Calculated properties

At the r2SCAN + Landauer transport level, the CsCl-type RuAl Σ3 (111)[1-10] symmetric tilt boundary with Ta replacing Al (1.62 solute atoms per nm²) (remark: this method missed its lab check on pure metals' clean boundaries; the solute hardly binds there; the solute's site lies off the boundary plane; may not be converged) shows a specific resistance added to the clean boundary's of -0.11 fΩ m², a specific resistance of 1.40 fΩ m², a mean electron reflection probability of 66.0 % and a Landauer conductance per area of 0.4719 ×10¹⁵ S/m².
According to GGA-PBEsol, the band of the C-N stretch of N bonded to C and Mo (mixed with the symmetric Mo-N stretch of N bonded to C and Mo; the highest in wavenumber of 3 such; one mode per cell) at the reacting site after the step Si-H* + Mo(NtBu)2(NMe2)2 → Si-Mo(NtBu)2(NMe2)* + HNMe2 on (2×1)-reconstructed Si(100) surface with each dimer atom capped by a single H (1.2 nm² cell) (remark: the product may have lower forms) has a mean length of the stretching bonds of 1.443 Å.
At the r²SCAN level, an In atom (bonded to 5 O; 2.78 Å from the defect) at interstitial H (charge +1; as a hydroxyl; nearest metals Ga at 2.4 Å, Ga at 2.7 Å, In at 2.8 Å, In at 2.8 Å and In at 2.8 Å) in amorphous In-Ga mixed oxide with a molar In-to-Ga ratio of 1:1 (remark: not checked against measurements; a learned potential made the glass; without the cell's charged background, about 0.2 eV higher per unit of positive charge; with the core hole its sign may differ) shows an initial-state In 1s binding-energy shift (relative to its element's mean in the defect-free film) of 0.03 eV and an initial-state In 1s binding-energy shift (relative to the same atom without the defect) of 0.25 eV.
At the harmonic transition-state theory on r2SCAN+rVV10//rev-vdW-DF2 level, scission of surface-bound Zn(C2H5)2 into surface-bound Zn(C2H5) and C2H5 on Ni(111) (remark: the same calculation in rev-vdW-DF2 missed its lab check on barriers; it probably has a faster way to split; no saddle, as the path falls straight to the products) shows a log10 of the forward rate constant in s⁻¹ (200 °C) of 11.3, a log10 of the forward rate constant in s⁻¹ (300 °C) of 11.4, a log10 of the forward rate constant in s⁻¹ (400 °C) of 11.5, a log10 of the backward rate constant in s⁻¹ (300 °C, per site at unit coverages) of 4.4 and a log10 of the reaction probability per collision from the gas (300 °C) of 0.0.
At the HSE06 ΔSCF on r2SCAN+rVV10 geometries level, a B atom (in BF2; bonded to 2 F, and to Ge of the surface) of reacted BF3 (split into BF2 (on Ge) and F (on Si)) on bare Si0.5Ge0.5(100), with buckled dimers (p(2×2)) (coverage 0.82 per nm²) (remark: not checked against measurements; one random arrangement of the alloy; other products may be lower; less sure, as electrons probably drifted into a level that the hole pulls down) shows a core-level B 1s binding-energy shift (relative to B bonded to 3 F in gaseous BF3) of -5.31 eV.
According to r2SCAN+rVV10, the reaction Ti(NMe2)4 → Ti(NMe2)3* + NMe2* (dissociative adsorption) on Al(111) surface, no adsorbates or surface termination groups (1.10 nm² cell) (remark: this method missed its lab check on barriers; a higher saddle may lie on the way; a lower path may exist; crowded by its periodic images; the saddle covers only part of the step; the saddle may be that of another motion) has an activation barrier (from the adsorbed state) of 0.50 eV, a transition-state energy (relative to the separated reactants) of -0.81 eV, a reverse barrier of 0.22 eV and an overall barrier (largest rise from any state to a later one) of 0.50 eV.
At the LAK on r2SCAN geometries level, an O atom (bonded to 2 In and 1 Ga at 1.81 to 2.18 Å) in amorphous In-Ga mixed oxide with a molar In-to-Ga ratio of 3:1 (defect-free, quenched sample 8) (remark: such values missed their lab check; a learned potential made the glass) shows a quadrupole coupling C_Q of ¹⁷O of 2.72 MHz.
At the HSE06 on r2SCAN+rVV10 geometries level, a heterobilayer of ZrSSe over HfSe2, stacked AbC AcB, with atomic planes S, Zr, Se from the bottom up in the upper layer (sites lettered from the bottom, anions in capitals, strained to a common lattice) (remark: not checked against measurements) shows a valence band maximum relative to the vacuum above (at Γ) of -6.126 eV, a share of the valence band maximum on layer 1 from the bottom of 99 %, a share of the valence band maximum on layer 2 from the bottom of 1 %, a conduction band minimum relative to the vacuum above (at M) of -5.025 eV, a share of the conduction band minimum on layer 1 from the bottom of 8 % and a share of the conduction band minimum on layer 2 from the bottom of 92 %.